We ran r2SCAN+rVV10 on TaCl5 on 2×1-reconstructed Si0.5Ge0.5(100) with both atoms of each dimer capped by one H (coverage 0.82 per nm², intact) (remark: one random arrangement of the alloy) and found that its adsorbate charge state from Bader charge analysis (net charge, electron gain negative) is -0.16 e and its vacuum level shift ΔE_vac due to adsorption is 0.45 eV. We ran rev-vdW-DF2//r2SCAN+rVV10 on the reaction C (adatom) + Si (top layer) → C (top layer) + Si (adatom) (incorporation of an adatom) on clean Si(001)-2×1, strained by −1.5% in its plane (2.29 nm² cell) (remark: not checked against measurements) and found that its E_inc (negative = favorable) is -0.67 eV. We ran r2SCAN-D4//ωB97X-D3(BJ) on the gas-phase dissociative electron attachment e⁻ + Sn(iPr)(NMe2)2 → Sn(iPr)(NMe2) + NMe2⁻ (remark: not checked against measurements) and found that its thermochemical onset at 0 K is 0.70 eV. When a free-standing (100) film of 8 cation layers cut from tetragonal (P42/nmc) ZrO2 (indexed on a 3.6 × 3.6 × 5.2 Å cell, with 1 HF taken up on each face per 37 Å² cell) is calculated with r2SCAN+rVV10 (remark: not checked against measurements; sensitive to the arrangement of H; the k-mesh can miss a band edge), the depth of the bulk conduction band minimum below the mean vacuum level of the two faces is 3.10 eV. When a substitutional Rh impurity in C (Fd-3m, cubic) is calculated with HSE06 (remark: less sure for a partly filled d or f shell; the host's gap may be too narrow), the transition level ε(+/0) measured from the VBM is 2.93 eV, the transition level ε(+/0) measured down from the CBM is 2.37 eV, the transition level ε(0/-) measured from the VBM is 4.20 eV and the transition level ε(0/-) measured down from the CBM is 1.09 eV. We ran r2SCAN ΔSCF on r2SCAN+rVV10 geometries on an F atom (bonded to Mo, and to In of the surface; one of 2 alike) of intact adsorbed MoF6 on amorphous InGaZnO4 with 6.9 OH groups/nm² (coverage 0.86 per nm²) (remark: not checked against measurements; one small patch, and a learned potential made the glass; the surface is metastable, as it has a lower form; at best metastable, as a reacted form is lower; a bond of the surface opens) and found that its F 1s core-level shift (CLS) from the line of F bound to Mo in gas-phase MoF6 is -3.74 eV, its F 1s binding-energy shift excluding final-state relaxation, relative to F bound to Mo in gaseous MoF6 is -2.63 eV and its F 1s BE shift due to final-state effects, referenced to F bound to Mo in MoF6 vapor is -1.11 eV. When an S atom (in CH3O3S, which has no bond to the surface; bonded to 3 O and C; accepting an H bond from O) of reacted MeSO3H (split into CH3O3S (with no bond to the surface) and H (on O)) on (111) surface of TiN with a full oxygen overlayer where the next nitrogen layer would lie and hydrogen on every third oxygen atom (coverage 1.08 per nm²) is calculated with RPBE ΔSCF on r2SCAN+rVV10 geometries (remark: not checked against measurements; an idealized termination; other products may be lower; the hole is probably overscreened in this small cell), the core-level S 2p3/2 binding-energy shift (relative to S bonded to 3 O and C in gaseous MeSO3H, after adding the adsorbate-free surface's work function) is -2.88 eV. When the N–vacancy complex in Rh (Fm-3m, cubic) (N next to 5 Rh) is calculated with r²SCAN, the minimum N-Rh distance is 1.97 angstrom and the N offset from the closest perfect-lattice Rh position (a vacancy) is 1.90 angstrom. When the 12 O atoms (those within 4 Å of the defect) at an O vacancy (charge +2; the missing O was bonded to 2 In and 1 Ga; nearest metals Ga at 2.0 Å, In at 2.0 Å, In at 2.9 Å, In at 3.4 Å and Ga at 3.5 Å) in amorphous 1:2:1 indium-gallium-zinc oxide is calculated with r²SCAN (remark: not checked against measurements; a learned potential made the glass; includes a lasting rearrangement of the glass; without the cell's charged background, about 0.2 eV higher per unit of positive charge), the average defect-induced change in the initial-state O 1s binding energy of the same atoms is 0.14 eV. We ran r²SCAN on layered hexagonal AlN alloyed with Sc (27.1% of the cation sublattice), flat layers imposed (clamped to the wurtzite phase's (0001) plane at 0% biaxial strain, one quasi-random Al35Sc13N48 cell) (remark: not checked against measurements) and found that its a-axis length is 3.231 angstrom and its unit-cell parameter c is 4.486 angstrom. We ran r²SCAN on O trapped at a vacancy of Al in Ti2AlC (P63/mmc) (O next to 3 Ti) and found that its partial charge on oxygen from Bader analysis is -1.25 e and its oxygen atomic volume V from Bader partitioning is 13.7 Å^3. When the dissociation of adsorbed MoO2F into adsorbed MoO2 and F on C-precovered Mo(110) (7.1 C atoms per nm²) (1.12 nm² cell) is calculated with optB88-vdW//rev-vdW-DF2 (remark: the same calculation in rev-vdW-DF2 missed its lab check on clean surfaces' barriers; the layer has a lower arrangement that the search missed; the barrier may be too high, as the path starts above the reactants' lowest state; the surface itself rearranges; the search may have missed a lower arrangement of the layer; may include a further rebuilding of the surface; DFT didn't follow the whole path), the ΔE_TS relative to the clean surface (gas-phase reference for both) is -0.53 eV. We ran transition-state theory on ωB97M-V//r2SCAN+rVV10 on the reaction [C4H10O3Si]H* + Ru(EtCp)2 → [C4H10O3Si]Ru(EtCp)* + EtCpH (Ru(EtCp)2 = bis(ethylcyclopentadienyl)ruthenium) at a full inhibitor layer of butyltrihydroxysilane (bound by Si(nBu)(OH)3 → SiC4H11O3* + H*; 2.8 per nm²), less one molecule per cell, on methylated amorphous SiO2 (a model of SiOCH), with 2.8 Si-CH3 and 1.4 OH per nm² (1.45 nm² cell, gas at 10 Pa) (remark: not checked against measurements; one patch of a glass that a learned potential made; the separated products may be too high; the slab may have a lower form; with estimated vibrations) and found that its −k_B d ln k_des/d(1/T) of the gaseous product at 250 °C is 1.11 eV and its base-10 logarithm of the product desorption rate constant in s⁻¹ at 250 °C is 8.6. When gaseous Zn(allyl)Me⁺ (doublet, cation of: (allyl)(methyl)zinc) is calculated with ωB97X-D3(BJ), the length of the shortest bond between central Zn and ligand C is 1.926 angstrom, the largest Zn–C separation between centre and ligand is 3.329 angstrom and the C-Zn-allyl angle is 155 degrees. We ran DD-r2SCAN on N-site Sb in beta-Si3N4 (on the N site with 3 Si neighbours at a mean 1.74 Å, net spin 1 μB at charge -3 and 0 μB at charge -4) (remark: it has rearranged away from the named sites; one charge is never the lowest (negative U); an unsure charge correction; such barriers missed their lab check, and real ones can be far lower) and found that its E_b,n (classical, CC diagram, q = -3 before capture) is 0.03 eV and its Marcus-theory energy barrier to electron capture, initial charge -3 is 0.02 eV. We ran r²SCAN on an interstitial N2 molecule in amorphous Ga-Zn oxide (Ga:Zn = 1:1) (at a site beside a void where it rests at charge 0 as an N2 molecule, with N bonded to no metal, and N bonded to no metal, Fermi level at the conduction band minimum, against N2 gas) (remark: a learned potential made the glass; not checked against measurements; without dispersion; one site in one model) and found that its ΔE_f (charge 0) is 1.08 eV. We ran RPBE+D4 on Si substituting for Ni at the coincidence interface of Pnma NiSi(010) with two sheets of graphene (one antisite atom per 1.13 nm², matched at 4:21 surface cells, rotated by 12.6°, graphene strained by 2.4% and 1%) (remark: not checked against measurements; an idealized interface, with no sites tried inside the graphene) and found that its energy change on moving the solute from a substitutional site in bulk NiSi to the most stable segregation site is -2.11 eV. We ran LDA on layered hexagonal (held flat) GaN with Sc on 8.33% of the cation sites (clamped to the wurtzite phase's (0001) plane at -3% biaxial strain, one quasi-random Ga44Sc4N48 cell) (remark: not checked against measurements) and found that its relative energy (wurtzite film = 0) is 653.6 meV per formula unit. When the L12 Al3Sc(111) / one sheet of graphene / L12 Al3Sc(111) junction (listed from the bottom up, matched at 3:16:3 surface cells, strained by up to 0.9%, each crystal's close-packed rows turned from the last one's by 30° then 30°, the two leads aligned, taking the sheet's zigzag rows) is calculated with rev-vdW-DF2 (remark: the same calculation in r2SCAN missed its lab check; an idealized interface), the work of adhesion (between the graphene and the upper Al3Sc) is 0.35 J/m². We ran scalar-relativistic r2SCAN on an isolated neutral H–Sn atom pair (lowest electronic state found, relative to the separate atoms) (remark: not checked against measurements) and found that its potential energy of interaction with the atoms 1.2 Å apart is 1.728 eV, its potential energy of interaction with the atoms 1.3 Å apart is -0.151 eV and its potential energy of interaction with the atoms 1.4 Å apart is -1.341 eV. We ran HSE06 + transition-state theory with a kT/h prefactor on a threefold-coordinated N with a dangling bond (bonded to three Ga) near the HfO2/GaN(0001) interface (1.1 Å into the GaN from interface 2, the N face, (000-1), of GaN against HfO2, total charge 0, reaction: N• + H2 → N-H + H) (remark: one path at one site in one model; the released atom ends up bonded, not free; may include a change elsewhere in the stack; not checked against measurements) and found that its base-10 logarithm of the reverse rate constant (s⁻¹) including zero-point energy at 125 °C is -3.3 and its base-10 logarithm of the reverse rate constant (s⁻¹) including zero-point energy at 400 °C is 3.5. When the recoil ejection of O from the surface of O/W(110) at a coverage of 4.7 atoms/nm² (kick along the outward normal to the O atom, which has 3 O-W bonds to the surface and lies 0.01 Å below the highest atom, 0.85 nm² cell at 0 K) is calculated with RPBE on r2SCAN geometries (remark: the same calculation in r2SCAN missed its lab check on differences between elements' cohesive energies), the ΔE for removal of neutral O to infinity (all atoms frozen) is 6.92 eV. When the gas-phase dissociative electron attachment e⁻ + WOCl4(NHMe2) → WOCl3(NHMe2)⁻ + Cl is calculated with r2SCAN-D4//ωB97X-D3(BJ) (remark: not checked against measurements; a ground state's spin is unsure), the thermochemical onset at 0 K is 1.32 eV. When charge-compensated Yb-doped tetragonal Hf0.5Zr0.5O2 (P42/nmc) with Yb on 12.5% of cation sites and vacancies on 3.12% of O sites (stress-free, one quasi-random Hf14Zr14Yb4O62 cell) is calculated with GGA-PBEsol (remark: the same calculation in r2SCAN+rVV10 missed its lab check), the energy difference from the polar Pca2_1 phase, E − E(Pca2_1) is -13.3 meV per formula unit. When the gas-phase dissociative ionization e⁻ + GeMeBr3 → GeBr3⁺ + CH3 + 2 e⁻ is calculated with PBE0-D3(BJ)//ωB97X-D3(BJ) (remark: not checked against measurements), the thermochemical onset at 0 K is 11.21 eV. When gaseous CH2FBr (name: bromofluoromethane) is calculated with CCSD(T)//ωB97X-D3(BJ) (remark: not checked against measurements), the AEA to a weakly bound anionic complex of fragments is 0.67 eV and the VDE of the anionic complex of weakly interacting fragments is 3.59 eV. When slip by 1/2[110] on (001) in AlSb (F-43m) (between atomic planes 1.54 Å apart) is calculated with HSE06 on r2SCAN geometries (remark: not checked against measurements), the γ_usf with in-plane atomic positions held fixed and relaxation along the plane normal is 1816 mJ/m². We ran rev-vdW-DF2 on the dissociation step *COOH → *CO + *OH on the (10-15) facet of Ru (remark: not checked against measurements) and found that its reaction energy E_rxn, non-interacting separate adsorbates is -1.21 eV. When the gas-phase dissociative ionization e⁻ + AlH3(NEtMe2) → AlH2(NEtMe2)⁺ + H + 2 e⁻ is calculated with B2GP-PLYP-D3(BJ)//ωB97X-D3(BJ) (remark: not checked against measurements), the thermochemical onset at 0 K is 8.66 eV. When the gas-phase reaction Mg(OMe)2 + NH3 → Mg(NH2)(OMe) + MeOH is calculated with transition-state theory on CCSD(T)//PBE0-D3(BJ) (remark: not checked against measurements; the saddle lies below the separated products; the reactants first form a complex; the barrier from the reactants' complex may be much higher), the log10 of the pseudo-first-order rate constant in s⁻¹ at 100 Pa of co-reactant and 200 °C is 1.3, the log10 of the pseudo-first-order rate constant in s⁻¹ at 100 Pa of co-reactant and 300 °C is 2.5 and the log10 of the pseudo-first-order rate constant in s⁻¹ at 100 Pa of co-reactant and 400 °C is 3.3. We ran RPBE ΔSCF on r2SCAN+rVV10 geometries on a Cl atom (bonded to Ir of the surface) of reacted SiH2Cl2 (split into ClHSi (on Ir and O), OH (with O from the slab, with no bond to the surface) and Cl (on Ir)) on (2×2) phase of fcc-site O on Ir(111) at 1/4 ML coverage (coverage 0.98 per nm²) (remark: not checked against measurements; other products may be lower) and found that its ΔE_B(Cl 2p3/2) relative to Si-bonded Cl in SiH2Cl2 gas with the surface's pre-adsorption work function added is -3.63 eV. When the reaction Mo((CH3)3CN)2(N(CH3)2)(NH2)* → Mo((CH3)3CN)2(N(CH3)2)* + NH2* on Mo/N-terminated β-Mo2N(001) is calculated with harmonic transition-state theory on r2SCAN+rVV10//rev-vdW-DF2 (remark: the same calculation in rev-vdW-DF2 missed its lab check on barriers; the program warned about an electronic state), the lg(k_fwd/s⁻¹) at 200 °C is 2.0, the lg(k_fwd/s⁻¹) at 300 °C is 4.0, the lg(k_fwd/s⁻¹) at 400 °C is 5.4 and the 300 °C reverse rate constant per site at unit coverages, log10(k/s⁻¹) is 9.0.